First-principles data

We ran r2SCAN on α-GaHO₂ (uniaxial strain ∥ [010]: +1.5%) and found that its mean electron mass is 0.30 electron masses.

We ran HSE06 on an atomically thin sheet of I₄SnZn and found that its ionization potential is 6.07 eV.

We ran PBE on ErLiSe₂ (R-3m) (-1.2% biaxial strain parallel to (0001)) and found that its mean Fermi velocity is 0.901 10⁵ m/s, its largest spin moment on one atom is 2.720 μB, its energy relative to the unstrained cell is 2.045 meV/atom and its mean in-plane stress, positive in tension is -1.050 GPa.

We ran r2SCAN on La₃Mn₅O₁₄Sn (P321) and found that its calculated gap between filled and empty bands at the mesh's k-points, which can be wider than the band gap (0 if under 0.1 eV) is 0.00 eV.